Computed values

gas-phase reaction BBr(OH)₂ + H₂O → B(OH)₃ + HBr | ωB97M-V//ωB97X-D3(BJ) | Eckart tunnelling factor κ at 100 °C for the highest TS: 1.1 | Eckart tunnelling factor κ at 200 °C for the highest TS: 1 | Eckart tunnelling factor κ at 300 °C for the highest TS: 1 | Eckart tunnelling factor κ at 400 °C for the highest TS: 1
the gas-phase oxidative addition Ir(acac)(CO)2 + HBr → IrH(acac)Br(CO)2, acac: acetylacetonate | ωB97M-V//ωB97X-D3(BJ) | Eckart tunnelling factor κ at 100 °C for the highest TS: 1.2 | Eckart tunnelling factor κ at 200 °C for the highest TS: 1.1 | Eckart tunnelling factor κ at 300 °C for the highest TS: 1.1 | Eckart tunnelling factor κ at 400 °C for the highest TS: 1
the gas-phase protolysis RuCp2 + PH3 → Ru(PH2)Cp + CpH | ωB97M-V//ωB97X-D3(BJ) | Eckart tunnelling factor κ at 100 °C for the highest TS: 1 | Eckart tunnelling factor κ at 200 °C for the highest TS: 1 | Eckart tunnelling factor κ at 300 °C for the highest TS: 1 | Eckart tunnelling factor κ at 400 °C for the highest TS: 1
gas-phase protolysis SiH3N(CH3)2 + (CH3)2NNH2 → SiH2(N(CH3)2)(NHN(CH3)2) + H2 | ωB97M-V//ωB97X-D3(BJ) | Eckart tunnelling factor κ at 100 °C for the highest TS: 5.1 | Eckart tunnelling factor κ at 200 °C for the highest TS: 2.4 | Eckart tunnelling factor κ at 300 °C for the highest TS: 1.8 | Eckart tunnelling factor κ at 400 °C for the highest TS: 1.5